Calculated properties

According to PBEsol on HSE06 geometries, a rhodium substitutional (Rh_Si) in Si (charge 0, spin 1/2, about C3v symmetry, nucleus: Rh with 4 Si at 2.30 to 2.34 Å, part of the defect, 2.34 Å from the atom with the most spin) (remark: sensitive to the k-mesh) has a Voronoi spin population of the atom of 0.164 electrons.